First-principles data

1. Li<sub>6</sub>GeSbSeS in I4mm: r²SCAN, from the optical spectrum plasma energy of the free electrons 5.12 eV
2. NbSe5 in Cmcm: r²SCAN, from the optical spectrum plasma energy of the free electrons 3.44 eV
3. Na<sub>4</sub>CaPd in Cmcm: r²SCAN, from the optical spectrum plasma energy of the free electrons 4.19 eV
4. NaCuMn4Te6 in Cm, wavelength: 633, thickness: 10: r²SCAN, from the optical spectrum plasma energy of the free electrons 1.53 eV
5. Zr<sub>3</sub>S<sub>4</sub> in Cmmm: r²SCAN, from the optical spectrum plasma energy of the free electrons 5.10 eV
6. PtAuTe<sub>4</sub> in C2/m: r²SCAN+rVV10, from the optical spectrum plasma energy of the free electrons 4.79 eV
7. Y<sub>2</sub>BiGaO<sub>5</sub> in P-6m2: r²SCAN, from the optical spectrum plasma energy of the free electrons 4.08 eV
8. ScCu<sub>3</sub>Al<sub>2</sub> in P6<sub>3</sub>/mmc: r²SCAN, from the optical spectrum plasma energy of the free electrons 4.73 eV
9. Cu<sub>3</sub>Ge<sub>18</sub>O<sub>32</sub> in Cm, wavelength: 555, thickness: 200: r²SCAN, from the optical spectrum plasma energy of the free electrons 1.90 eV
10. Y<sub>4</sub>BiPdTe<sub>3</sub> in R3m: r²SCAN+rVV10, from the optical spectrum plasma energy of the free electrons 4.23 eV
11. Sn<sub>3</sub>S<sub>4</sub> in Pm-3m: r²SCAN+rVV10, from the optical spectrum plasma energy of the free electrons 5.11 eV
12. GeNbSe in P4/nmm: r²SCAN, from the optical spectrum plasma energy of the free electrons 3.35 eV
13. NaTiO<sub>2</sub> in P6<sub>3</sub>/mmc: r²SCAN, from the optical spectrum plasma energy of the free electrons 2.39 eV
14. Mg<sub>2</sub>InGa<sub>4</sub> in Imm2: r²SCAN, from the optical spectrum plasma energy of the free electrons 4.71 eV
15. SrHf2N3 in P-3m1: r²SCAN, from the optical spectrum plasma energy of the free electrons 4.85 eV
16. K<sub>3</sub>C<sub>4</sub>S in R-3m, wavelength: 1064, thickness: 10: PBEsol, from the optical spectrum plasma energy of the free electrons 2.33 eV
17. Ti<sub>5</sub>Ta<sub>3</sub>N<sub>9</sub> in P1: r²SCAN, from the optical spectrum plasma energy of the free electrons 4.78 eV
18. BiGaO<sub>2</sub> in R-3m: r²SCAN, from the optical spectrum plasma energy of the free electrons 7.28 eV
19. In<sub>2</sub>Ga<sub>3</sub>O<sub>7</sub> in P6<sub>3</sub>/mmc: r²SCAN, from the optical spectrum plasma energy of the free electrons 3.02 eV
20. Mg<sub>5</sub>Ga<sub>3</sub> in I4/mcm: r²SCAN, from the optical spectrum plasma energy of the free electrons 5.52 eV
21. Sr<sub>2</sub>VWO<sub>6</sub> in P4/mmm: r²SCAN, from the optical spectrum plasma energy of the free electrons 2.83 eV
22. LiMg<sub>2</sub>Ga<sub>4</sub> in I4/mmm: r²SCAN, from the optical spectrum plasma energy of the free electrons 7.94 eV
23. PtAlSi in F-43m: r²SCAN, from the optical spectrum plasma energy of the free electrons 7.27 eV
24. PaMn<sub>2</sub> in Fd-3m: r²SCAN, from the optical spectrum plasma energy of the free electrons 3.07 eV